{"compound": "tetragonal Sr2SiO4", "space_group": "#139", "method": "SevenNet-l3i5 (machine-learned potential)", "remark": "without LO-TO splitting", "top zone-centre optical mode [cm^-1]": 579}
{"compound": "SnHgS2", "space_group": "P3m1", "method": "r²SCAN", "remark": "doubtful: it relaxed to a cell whose proportions differ from the given one's by over 8%; without LO-TO splitting", "top zone-centre optical mode [cm^-1]": 350}
{"compound": "orthorhombic Pt5Pd", "space_group": "#65", "system": "+4.5% shear strain between [001] and [100]", "method": "HSE", "remark": "without LO-TO splitting", "top zone-centre optical mode [cm^-1]": 213}
{"compound": "monoclinic SnGeSTe", "space_group": "#8", "method": "GGA-PBEsol", "remark": "without LO-TO splitting", "top zone-centre optical mode [cm^-1]": 231}